Calculated properties

trigonal SrMgZn2Ge2 (P-3m1) by PBEsol+SOC (remark: doubtful: it includes the strain energy of another functional's geometry) => enthalpy of formation -0.35 eV per atom
tetragonal Ba2Y2LiAg3 (I4mm), -1.5% strain along the [001] axis, no transverse cell relaxation by r2SCAN => near-Fermi-level density of states (DOS, window half-width ≈ 0.2 eV) 0.863 states/eV per atom, total energy per atom referenced to zero strain 1.060 meV per atom, uniaxial stress σ (positive in tension) -0.846 GPa
tetragonal V5RuSi2 (P-4m2) by BEEF-vdW => cell volume per atom 12.9 Å³/atom
rhombohedral Hg2Zn3SeTe4 (R3m), cell parameters taken from Cd2Zn3SeTe4 by r2SCAN (remark: doubtful: the gap is so narrow that the bands may be crossed or inverted) => calculated minimum vertical band gap 0.048 eV
BAl2P2Sb (P3m1) by WC => CBM effective mass 0.35 m_e
TaMoN2 (Pmma) by PBEsol => enthalpy of formation -0.88 eV per atom
cubic Y2AgSn (Fm-3m) by PET-OMAD-S (machine-learned potential) => compression modulus 67 GPa
Al3GaSnAs2Se (Cm) by GW (G0W0 from HSE06) => calculated bandgap 1.68 eV
Sn4HfS4Se6 (P3m1) by PET-OMAD-S+D3(BJ) (machine-learned potential) => shear modulus (VRH average) 24.07 GPa, Hill-averaged Young's modulus 60.82 GPa, single-crystal elastic constant C11 117.9 GPa, single-crystal elastic constant C12 34.74 GPa, single-crystal elastic constant C13 23.95 GPa, single-crystal elastic constant C33 40.65 GPa
trigonal NaInTiF6 (P312) by QSGW => calculated bandgap 6.73 eV
orthorhombic CaMgS2 (Cmcm) by r2SCAN => cell volume per atom 22.3 Å³/atom
monoclinic NaCrTiS4 (Cm), 5 GPa by PBEsol (remark: without LO-TO splitting) => maximum zone-center phonon frequency (no LO-TO splitting) 424 1/cm
monoclinic Cu3AlGa2S6 (C2/m) by HSE06 => calculated bandgap 1.83 eV
trigonal Li2Nb2Se3S (P3m1), uniaxial [11-20] strain of -1.5% by HSE06 => a-axis length 3.447 Å, c-axis lattice parameter 13.45 Å, ρ 5.677 g cm⁻³, mean distance to the closest neighbouring atom 2.564 Å, distance from niobium to the closest atom in its first coordination shell 2.499 Å, first-shell Nb bond distance (max.) 2.604 Å
tetragonal Nb2Ru (I4/mmm) by PBEsol => single-crystal elastic constant C13 163.6 GPa, single-crystal elastic constant C33 352.1 GPa, single-crystal elastic constant C44 77.61 GPa, Poisson's ratio from the Hill-averaged bulk and shear moduli 0.374, longitudinal sound speed in the polycrystalline material 5.699 km/s, polycrystalline transverse sound velocity 2.557 km/s
tetragonal Zr4TiZn (P4/mmm) by r2SCAN => cell volume per atom 20.7 Å³/atom